Calculated properties

alpha-quartz SiO2 in P3221, interstitial H, charge 0, spin 1/2, about C2 symmetry, nucleus: Si with 4 O at 1.61 Å, 2.81 Å from the atom with the most spin, mean of 2 alike by DD-PBE0 on HSE06 geometries (remark: this charge is never the stable one; the isotropic part lacks core polarization) → isotropic part of the ²⁹Si hyperfine tensor 1.53 MHz, ²⁹Si anisotropic HFCC A_aniso (A∥ = A_iso + 2A_aniso) -0.65 MHz